DFT results

Compound; Space group; System; Method; Remark; Result
zinc-blende InP; F-43m; Be on In's site next to Mg on In's site, in its lowest form at each charge; HSE06; the pair may not be bound; "formation energy change ΔE_form at the VBM for defect charge -2 and a -1.5% hydrostatic change in cell volume -184 meV; formation energy change ΔE_form at the VBM for defect charge -2 and a +1.5% hydrostatic change in cell volume 171 meV; formation energy relative to the unstrained crystal at -2% biaxial strain in the (001) plane, most stable orientation, defect charge -2, Fermi energy at the valence band edge -389 meV; formation energy relative to the unstrained crystal at +2% biaxial strain in the (001) plane, most stable orientation, defect charge -2, Fermi energy at the valence band edge -60 meV; formation energy at -1% strain under [110] uniaxial stress relative to the unstrained crystal, charge state -2, energetically most favourable orientation, Fermi level at the valence band maximum -161 meV; formation energy at +1% strain under [110] uniaxial stress relative to the unstrained crystal, charge state -2, energetically most favourable orientation, Fermi level at the valence band maximum -17 meV"
hexagonal GaN; -; cadmium incorporated on the gallium sublattice neighboring manganese incorporated on the gallium sublattice, global-minimum configuration found for each charge state; HSE06; not checked against measurements; "formation energy change ΔE_form at the VBM for defect charge -1 and a -1.5% hydrostatic change in cell volume 183 meV; formation energy change ΔE_form at the VBM for defect charge -1 and a +1.5% hydrostatic change in cell volume -180 meV; E_form(ε_biax = -2%) − E_form(ε_biax = 0), (001) plane, q = -1, EF = EV 334 meV; E_form(ε_biax = +2%) − E_form(ε_biax = 0), (001) plane, q = -1, EF = EV -551 meV; formation energy at -1% strain under [100] uniaxial stress relative to the unstrained crystal, charge state -1, energetically most favourable orientation, Fermi level at the valence band maximum 14 meV; formation energy at +1% strain under [100] uniaxial stress relative to the unstrained crystal, charge state -1, energetically most favourable orientation, Fermi level at the valence band maximum -120 meV"
sinoite (Si₂N₂O); -; vanadium incorporated on the silicon sublattice, global-minimum configuration found for each charge state; HSE06; not checked against measurements; "formation energy change ΔE_form at the VBM for defect charge +1 and a -1.5% hydrostatic change in cell volume 27 meV; formation energy change ΔE_form at the VBM for defect charge +1 and a +1.5% hydrostatic change in cell volume -43 meV; E_form(ε_biax = -2%) − E_form(ε_biax = 0), (001) plane, q = +1, EF = EV 14 meV; E_form(ε_biax = +2%) − E_form(ε_biax = 0), (001) plane, q = +1, EF = EV -154 meV; change in defect formation energy at -1% strain under uniaxial stress along [100], charge state +1, Fermi level at the VBM 12 meV; change in defect formation energy at +1% strain under uniaxial stress along [100], charge state +1, Fermi level at the VBM -16 meV"
zinc blende GaAs; F4̄3m; cadmium incorporated on the gallium sublattice, global-minimum configuration found for each charge state; HSE06; -; "formation energy change ΔE_form at the VBM for defect charge -1 and a -1.5% hydrostatic change in cell volume 66 meV; formation energy change ΔE_form at the VBM for defect charge -1 and a +1.5% hydrostatic change in cell volume -65 meV; E_form(ε_biax = -2%) − E_form(ε_biax = 0), (001) plane, q = -1, EF = EV 13 meV; E_form(ε_biax = +2%) − E_form(ε_biax = 0), (001) plane, q = -1, EF = EV -243 meV; change in defect formation energy at -1% strain under uniaxial stress along [110], charge state -1, Fermi level at the VBM -36 meV; change in defect formation energy at +1% strain under uniaxial stress along [110], charge state -1, Fermi level at the VBM -59 meV"
4H-SiC; P63mc; Be on Si's site next to Ga on Si's site, in its lowest form at each charge; HSE06; "the pair may not be bound; not checked against measurements"; "formation energy change ΔE_form at the VBM for defect charge -2 and a -1.5% hydrostatic change in cell volume 88 meV; formation energy change ΔE_form at the VBM for defect charge -2 and a +1.5% hydrostatic change in cell volume -94 meV; E_form(ε_biax = -2%) − E_form(ε_biax = 0), (001) plane, q = -2, EF = EV -54 meV; E_form(ε_biax = +2%) − E_form(ε_biax = 0), (001) plane, q = -2, EF = EV -399 meV; formation energy at -1% strain under [100] uniaxial stress relative to the unstrained crystal, charge state -2, energetically most favourable orientation, Fermi level at the valence band maximum -163 meV; formation energy at +1% strain under [100] uniaxial stress relative to the unstrained crystal, charge state -2, energetically most favourable orientation, Fermi level at the valence band maximum -137 meV"
HfZrO4; Pc; Mg on Hf's site next to Sc on Hf's site, an ordered alloy, in its lowest form at each charge; HSE06; "the pair may not be bound; not checked against measurements"; "formation energy change ΔE_form at the VBM for defect charge -3 and a -1.5% hydrostatic change in cell volume 89 meV; formation energy change ΔE_form at the VBM for defect charge -3 and a +1.5% hydrostatic change in cell volume -91 meV; E_form(ε_biax = -2%) − E_form(ε_biax = 0), (001) plane, q = -3, EF = EV 19 meV; E_form(ε_biax = +2%) − E_form(ε_biax = 0), (001) plane, q = -3, EF = EV -111 meV; change in defect formation energy at -1% strain under uniaxial stress along [100], charge state -3, Fermi level at the VBM -52 meV; change in defect formation energy at +1% strain under uniaxial stress along [100], charge state -3, Fermi level at the VBM 37 meV"
monoclinic ZrO2; P21/c; Ge on Zr's site next to Y on Zr's site, in its lowest form at each charge; HSE06; not checked against measurements; "formation energy change ΔE_form at the VBM for defect charge -1 and a -1.5% hydrostatic change in cell volume 54 meV; formation energy change ΔE_form at the VBM for defect charge -1 and a +1.5% hydrostatic change in cell volume -43 meV; E_form(ε_biax = -2%) − E_form(ε_biax = 0), (001) plane, q = -1, EF = EV -90 meV; E_form(ε_biax = +2%) − E_form(ε_biax = 0), (001) plane, q = -1, EF = EV 28 meV; change in defect formation energy at -1% strain under uniaxial stress along [100], charge state -1, Fermi level at the VBM 45 meV; change in defect formation energy at +1% strain under uniaxial stress along [100], charge state -1, Fermi level at the VBM -42 meV"
MgO; Fm-3m; Ga on Mg's site next to Ti on Mg's site, in its lowest form at each charge; HSE06; "the supercell may bias an open shell's anisotropy; not checked against measurements"; "formation energy change ΔE_form at the VBM for defect charge +1 and a -1.5% hydrostatic change in cell volume 53 meV; formation energy change ΔE_form at the VBM for defect charge +1 and a +1.5% hydrostatic change in cell volume -49 meV; formation energy relative to the unstrained crystal at -2% biaxial strain in the (001) plane, most stable orientation, defect charge +1, Fermi energy at the valence band edge 121 meV; formation energy relative to the unstrained crystal at +2% biaxial strain in the (001) plane, most stable orientation, defect charge +1, Fermi energy at the valence band edge -69 meV; formation energy at -1% strain under [110] uniaxial stress relative to the unstrained crystal, charge state +1, energetically most favourable orientation, Fermi level at the valence band maximum 44 meV; formation energy at +1% strain under [110] uniaxial stress relative to the unstrained crystal, charge state +1, energetically most favourable orientation, Fermi level at the valence band maximum 5 meV"
β-Ga₂O₃; C2/m; aluminum incorporated on the gallium sublattice neighboring magnesium incorporated on the gallium sublattice, global-minimum configuration found for each charge state; HSE06; "the supercell may bias an open shell's anisotropy; not checked against measurements"; "formation energy change ΔE_form at the VBM for defect charge +1 and a -1.5% hydrostatic change in cell volume 27 meV; formation energy change ΔE_form at the VBM for defect charge +1 and a +1.5% hydrostatic change in cell volume -33 meV; E_form(ε_biax = -2%) − E_form(ε_biax = 0), (001) plane, q = +1, EF = EV 25 meV; E_form(ε_biax = +2%) − E_form(ε_biax = 0), (001) plane, q = +1, EF = EV 52 meV; change in defect formation energy at -1% strain under uniaxial stress along [100], charge state +1, Fermi level at the VBM -4 meV; change in defect formation energy at +1% strain under uniaxial stress along [100], charge state +1, Fermi level at the VBM 7 meV"
monoclinic HfO2; P21/c; Nb on Hf's site next to Sn on Hf's site, in its lowest form at each charge; HSE06; "the supercell may bias an open shell's anisotropy; not checked against measurements"; "formation energy change ΔE_form at the VBM for defect charge -2 and a -1.5% hydrostatic change in cell volume 259 meV; formation energy change ΔE_form at the VBM for defect charge -2 and a +1.5% hydrostatic change in cell volume -238 meV; E_form(ε_biax = -2%) − E_form(ε_biax = 0), (001) plane, q = -2, EF = EV 513 meV; E_form(ε_biax = +2%) − E_form(ε_biax = 0), (001) plane, q = -2, EF = EV -541 meV; change in defect formation energy at -1% strain under uniaxial stress along [100], charge state -2, Fermi level at the VBM 161 meV; change in defect formation energy at +1% strain under uniaxial stress along [100], charge state -2, Fermi level at the VBM -167 meV"
wurtzite ZnO; P63mc; vanadium (V, which isn't a vacancy) on Zn's site, in its lowest form at each charge; HSE06; not checked against measurements; "formation energy change ΔE_form at the VBM for defect charge +3 and a -1.5% hydrostatic change in cell volume 202 meV; formation energy change ΔE_form at the VBM for defect charge +3 and a +1.5% hydrostatic change in cell volume -207 meV; E_form(ε_biax = -2%) − E_form(ε_biax = 0), (001) plane, q = +3, EF = EV 368 meV; E_form(ε_biax = +2%) − E_form(ε_biax = 0), (001) plane, q = +3, EF = EV -431 meV; formation energy at -1% strain under [100] uniaxial stress relative to the unstrained crystal, charge state +3, energetically most favourable orientation, Fermi level at the valence band maximum 104 meV; formation energy at +1% strain under [100] uniaxial stress relative to the unstrained crystal, charge state +3, energetically most favourable orientation, Fermi level at the valence band maximum -7 meV"
wurtzite AlN; P6₃mc; germanium incorporated on the aluminum sublattice neighboring zinc incorporated on the aluminum sublattice, global-minimum configuration found for each charge state; HSE06; not checked against measurements; "formation energy change ΔE_form at the VBM for defect charge +1 and a -1.5% hydrostatic change in cell volume 92 meV; formation energy change ΔE_form at the VBM for defect charge +1 and a +1.5% hydrostatic change in cell volume -92 meV; E_form(ε_biax = -2%) − E_form(ε_biax = 0), (001) plane, q = +1, EF = EV 90 meV; E_form(ε_biax = +2%) − E_form(ε_biax = 0), (001) plane, q = +1, EF = EV -66 meV; formation energy at -1% strain under [100] uniaxial stress relative to the unstrained crystal, charge state +1, energetically most favourable orientation, Fermi level at the valence band maximum 7 meV; formation energy at +1% strain under [100] uniaxial stress relative to the unstrained crystal, charge state +1, energetically most favourable orientation, Fermi level at the valence band maximum -14 meV"
alpha-Al2O3; R-3c; Cl on O's site next to Cl on O's site, in its lowest form at each charge; HSE06; not checked against measurements; "formation energy change ΔE_form of the defect in charge state 0 for a -1.5% hydrostatic change in cell volume 773 meV; formation energy change ΔE_form of the defect in charge state 0 for a +1.5% hydrostatic change in cell volume -766 meV; formation energy at -2% (001) biaxial strain relative to the unstrained crystal, q = 0 1769 meV; formation energy at +2% (001) biaxial strain relative to the unstrained crystal, q = 0 -1781 meV; E_form(ε = -1%) − E_form(ε = 0), uniaxial σ ∥ [100], q = 0, lowest-energy orientation 284 meV; E_form(ε = +1%) − E_form(ε = 0), uniaxial σ ∥ [100], q = 0, lowest-energy orientation -338 meV"